{"formula": "amorphous Si2N2O surface bearing 1.7 NH2 groups, 3.4 OH groups and 3.4 NH groups per square nanometer", "case": "etch step (*N)(*O)2Si(NH2) + HF(g) + H2O(g) → (*O)2SiF(NH2) + *NH + H2O(g) (HF breaking the Si-N back bond, with H2O as the proton's relay), cleavage of the 1.72 Å bond of the Si initially coordinated by O at 1.63 and 1.64 Å and N at 1.71 and 1.72 Å, cell area 1.18 nm²", "xc": "HSE06-D3(BJ)//r2SCAN+rVV10", "remark": "not checked against measurements; one patch of a glass that a learned potential made; one site of one small amorphous model; the surface is metastable, as it has a lower form", "co-adsorption energy of both molecules before reaction (negative if bound) [eV]": -1.58}
{"formula": "amorphous Si3N4 with 4.3 NH2 and 4.3 NH per nm²", "case": "etch step (*N)2(*NH)Si(NH2) + HF(g) + H2O(g) → (*N)2SiF(NH2)···*NH2 + H2O(g) (HF adding across the Si-N back bond (to *NH), with H2O as the proton's relay), at the Si that starts bonded to N at 1.71, N at 1.71, N at 1.81 and N at 1.85 Å, 1.16 nm² cell", "xc": "RPBE//r2SCAN+rVV10", "remark": "not checked against measurements; one patch of a glass that a learned potential made; one site of one small amorphous model; the surface is metastable, as it has a lower form", "co-adsorption energy of both molecules before reaction (negative if bound) [eV]": -1.02}
{"formula": "a-SiO2 (4.1 OH/nm²)", "case": "etch step (*O)Si(OH)3 + H2O(g) + H2O(g) → *OH + H2O(g) + Si(OH)4(g) (H2O breaking the last Si-O back bond, with a second H2O as the proton's relay; once the site has reacted with 2 H2O), at the Si atom initially coordinated to four O atoms at 1.62, 1.63, 1.63 and 1.63 Å, breaking the 1.63 Å bond, 1.45 nm² supercell", "xc": "r2SCAN+rVV10", "remark": "not checked against measurements; one patch of a glass that a learned potential made; one site of one small amorphous model; the surface is metastable, as it has a lower form", "co-adsorption energy of both molecules before reaction (negative if bound) [eV]": -1.48, "reaction energy (from the separated reactants to the separated products) [eV]": 0.79, "reaction energy (from the separated reactants to the adsorbed products, before desorption) [eV]": -0.98, "desorption energy of both gaseous products [eV]": 1.78}
{"formula": "Si0.5Ge0.5(100)-2×1 with one H saturating the dangling bond of each dimer atom", "case": "etch step (*Ge)(*Si)GeF2 + HF(g) + H2O(g) → (*Ge)GeF3 + *SiH + H2O(g) (HF breaking the Ge-Si back bond, with H2O as the proton's relay; once the site has reacted with 1 HF), at the Ge (initially F 1.75/1.77 Å, Si 2.39 Å, Ge 2.43 Å) where the 2.39 Å bond breaks, 1.22 nm² cell area", "xc": "HSE06-D3(BJ)//r2SCAN+rVV10 with a ωB97M-V cluster correction", "remark": "not checked against measurements; one random arrangement of the alloy", "co-adsorption energy of both molecules before reaction (negative if bound) [eV]": -0.91, "reaction energy (from the separated reactants to the separated products) [eV]": -0.27, "reaction energy (from the separated reactants to the adsorbed products, before desorption) [eV]": -0.48, "desorption energy of the gaseous product [eV]": 0.21}
{"formula": "Si(100)-(2×1) bearing one H and one OH per dimer, with the OH groups lined up along one side of the row", "case": "etch step (*Si)2(*SiH)Si(OH) + HF(g) + HF(g) → (*Si)2(*SiH)SiF + HF(g) + H2O(g) (HF replacing OH, with a second HF as the proton's relay), simulation cell with a 1.18 nm² cross-section parallel to the surface", "xc": "ωB97M-V//r2SCAN+rVV10", "remark": "not checked against measurements; the surface is metastable, as it has a lower form", "co-adsorption energy of both molecules before reaction (negative if bound) [eV]": -1.33}
{"formula": "Ge(111), with one H on each top Ge atom", "case": "etch step (*Ge)GeHCl2 + HF(g) + H2O(g) → *GeH + GeHCl2F(g) + H2O(g) (HF breaking the last Ge-Ge back bond, with H2O as the proton's relay), 1.25 nm² cell", "xc": "rev-vdW-DF2//r2SCAN+rVV10", "remark": "not checked against measurements", "co-adsorption energy of both molecules before reaction (negative if bound) [eV]": -0.83, "reaction energy (from the separated reactants to the separated products) [eV]": 0.31, "reaction energy (from the separated reactants to the adsorbed products, before desorption) [eV]": -0.15, "desorption energy of both gaseous products [eV]": 0.46}
{"formula": "hydroxylated monoclinic ZrO2(-111) with 2.3 terminal OH, 2.3 bridging OH and 2.3 H2O per nm²", "case": "etch step *Zr + *OH + HF(g) + H2O(g) → *Zr-F + H2O(g) + H2O(g) (HF turning OH into H2O, with H2O as the proton's relay), computational cell spanning 1.33 nm² in the surface plane", "xc": "RPBE//r2SCAN+rVV10", "remark": "not checked against measurements", "co-adsorption energy of both molecules before reaction (negative if bound) [eV]": -0.73, "reaction energy (from the separated reactants to the separated products) [eV]": -0.45, "reaction energy (from the separated reactants to the separated products, at the best site found) [eV]": -0.57, "reaction energy (from the separated reactants to the adsorbed products, before desorption) [eV]": -1.16}
{"formula": "fluorinated wurtzite ZnO(0001), with 5.6 bridging F per nm²", "case": "etch step *ZnF2 + *O + HF(g) + H2O(g) → *ZnF2-F + *O-H + H2O(g), where F is shared with Zn and Zn (HF splitting its H-F bond over ZnF2 and O, with H2O as the proton's relay), 1.08 nm² cell", "xc": "RPBE//r2SCAN+rVV10", "remark": "not checked against measurements; the polar slab has an unscreened field", "co-adsorption energy of both molecules before reaction (negative if bound) [eV]": -1.14, "reaction energy (from the separated reactants to the separated products, at the best site found) [eV]": -0.24}
{"formula": "hydroxylated bixbyite Y2O3(111), with 3.1 bridging OH per nm²", "case": "etch step *Y + *OH + HCl(g) + H2O(g) → *Y-Cl + H2O(g) + H2O(g) (HCl turning OH into H2O, with H2O as the proton's relay), simulation cell with a 1.94 nm² cross-section parallel to the surface", "xc": "r2SCAN+rVV10", "remark": "not checked against measurements", "co-adsorption energy of both molecules before reaction (negative if bound) [eV]": -1.09, "reaction energy (from the separated reactants to the separated products) [eV]": -1.10, "reaction energy (from the separated reactants to the adsorbed products, before desorption) [eV]": -2.82, "desorption energy of both gaseous products [eV]": 1.72}
{"formula": "AlN(0001) at 0.75 monolayer F coverage (per outermost Al atom)", "case": "etch step *AlF2 + *N + HF(g) + H2O(g) → *AlF2-F + *N-H + H2O(g) (HF splitting its H-F bond over AlF2 and N, with H2O as the proton's relay), computational cell spanning 1.00 nm² in the surface plane", "xc": "HSE06-D3(BJ)//r2SCAN+rVV10", "remark": "not checked against measurements; the polar slab has an unscreened field", "co-adsorption energy of both molecules before reaction (negative if bound) [eV]": -4.10}
{"formula": "GaAs(100)-(2 × 2) As-dimer surface, each dimer holding one H", "case": "etch step *Ga + *AsH + HCl(g) + H2O(g) → *Ga-Cl + *AsH-H + H2O(g) (HCl splitting its H-Cl bond over Ga and AsH, with H2O as the proton's relay), simulation cell with a 1.28 nm² cross-section parallel to the surface", "xc": "rev-vdW-DF2//r2SCAN+rVV10", "remark": "not checked against measurements", "co-adsorption energy of both molecules before reaction (negative if bound) [eV]": -0.67, "reaction energy (from the separated reactants to the separated products) [eV]": -0.70, "reaction energy (from the separated reactants to the adsorbed products, before desorption) [eV]": -1.00, "desorption energy of the gaseous product [eV]": 0.30}
{"formula": "β-Ga2O3(010) hydroxylated to 5.8 terminal OH and 5.8 bridging OH per nm²", "case": "etch step *Ga + *OH + HF(g) + HF(g) → *Ga-F + HF(g) + H2O(g) (HF turning OH into H2O, with a second HF as the proton's relay), computational cell spanning 1.37 nm² in the surface plane", "xc": "HSE06-D3(BJ)//r2SCAN+rVV10", "remark": "not checked against measurements", "co-adsorption energy of both molecules before reaction (negative if bound) [eV]": -1.44, "reaction energy (from the separated reactants to the separated products) [eV]": 0.20, "reaction energy (from the separated reactants to the separated products, at the best site found) [eV]": -0.38, "reaction energy (from the separated reactants to the adsorbed products, before desorption) [eV]": -1.77}